With r2SCAN+rVV10, we obtain for a loss peak (mostly the antisymmetric C-H stretch of CH3 bonded to Al) in the infrared difference spectrum (after less before, reacting groups only, field normal to the surface, 20 cm-1 line width) of the step O-H* + O-AlMe2* → (O)2AlMe* + CH4 (earlier: AlMe3 monomer binds at O-H and loses Me as CH4) on amorphous InGaZnO₄ with a surface OH density of 6.9 nm⁻² (A_cell = 1.2 nm²) (remark: not checked against measurements; one small patch, and a learned potential made the glass; noisy force constants; the product may have lower forms) an IR intensity loss per cell (equivalent single line of the same peak height) of 20 km/mol. Calculations on a loss peak (mostly the O-H stretch of hydrogen-bonded OH bonded to Ru and Si) in the infrared difference spectrum (after less before, reacting groups only, field normal to the surface, 20 cm-1 line width) of the step O-H* + O-Ru(EtCp)* → (O)2Ru* + EtCpH (earlier: Ru(EtCp)(dmpd) binds at O-H and loses dmpd as Hdmpd; dmpd = 2,4-dimethylpentadienyl) on amorphous SiO₂ with a surface OH density of 4.1 nm⁻² (A_cell = 1.5 nm²) with r2SCAN+rVV10 (remark: not checked against measurements; one small patch, and a learned potential made the glass; the product may have lower forms) yield an IR intensity loss per cell (equivalent single line of the same peak height) of 61 km/mol.